Simulation summary

formula; system; functional; remark; result
anatase TiO2; oxygen-site nitrogen, charge-state-specific ground-state geometry; r²SCAN; not checked against measurements; "relaxation volume (charge -1, Fermi level at the valence band top) 1.4 Å³; relaxation volume (charge -1, Fermi level at the conduction band bottom) 2.0 Å³; slope of the formation energy with tensile biaxial strain in the (001) plane (charge -1, Fermi level at the valence band top) -82 meV/%; slope of the formation energy with tensile strain under uniaxial stress along [100] (charge -1, Fermi level at the valence band top, minimum over orientations) -55 meV/%; slope of the formation energy with tensile strain under uniaxial stress along [100] (charge -1, Fermi level at the valence band top, maximum over orientations) -12 meV/%"
gas-phase reaction CrO2(OtBu)2 → CrO2(OtBu) + OtBu; -; a collision-limit estimate on CCSD(T)//PBE0-D3(BJ); not checked against measurements; "log10 of an upper bound on the high-pressure rate constant in s⁻¹ (200 °C) -14.7; log10 of an upper bound on the high-pressure rate constant in s⁻¹ (300 °C) -8.4; log10 of an upper bound on the high-pressure rate constant in s⁻¹ (400 °C) -4.0"